First-principles data

formula  space group  theory  result
Sc2Sn3N4  No. 164  r2SCAN  mass per unit volume 6.321 g cm⁻³; mean distance to the closest neighbouring atom 2.267 Å; cell parameter a 3.233 Å; unit-cell edge length c 14.57 Å; average distance from the Sn site to its first coordination shell 2.431 Å
AuCuIn2Se2Te2  No. 5  r2SCAN  mass per unit volume 6.496 g cm⁻³; mean distance to the closest neighbouring atom 2.554 Å; cell parameter a 8.652 Å; unit-cell edge length b 12.26 Å; unit-cell edge length c 6.120 Å; interaxial angle β in the conventional cell 134.7 deg